{"compound": "Sb_6 on α-cristobalite SiO2(101) with 4.9 F/nm²", "system": "unreacted adsorbed state", "method": "rev-vdW-DF2", "remark": "the same calculation in r2SCAN+rVV10 missed its lab check; the flat form isn't level", "energy of the heaped or upright form less the flat-lying form [eV]": -1.77}